Computed values

A defect pair of a Ca substitutional on Al and an O substitutional on N in AlN (charge +1, spin 1/2, about C1 symmetry, nucleus: N with 4 Al at 1.86 to 1.90 Å, 2.8 Å from the atom with the most spin) was studied in DD-PBE0 on HSE06 geometries, where its isotropic ¹⁴N hyperfine coupling a equals 3.88 MHz, its axial ¹⁴N hyperfine coupling b (A∥ = a + 2b) equals 3.52 MHz, its quadrupole coupling eQVzz/h of ¹⁴N equals 0.18 MHz and its net spin on the atom (in its Voronoi cell) equals 0.061 electrons.
A defect pair of an In substitutional on Ga and a vacant Ga site in GaN (charge -2, spin 1/2, about Cs symmetry, nucleus: N with 3 Ga at 1.85 to 1.86 Å, 3.41 Å from the atom with the most spin, mean of 2 alike) was studied in HSE06, where its isotropic ¹⁴N hyperfine coupling a equals 3.56 MHz, its axial ¹⁴N hyperfine coupling b (A∥ = a + 2b) equals 1.72 MHz, its quadrupole coupling eQVzz/h of ¹⁴N equals -2.31 MHz, its field-gradient asymmetry η equals 0.07, its net spin on the atom (in its Voronoi cell) equals 0.031 electrons and its net s spin on the atom (in its PAW sphere) equals 0.002 electrons.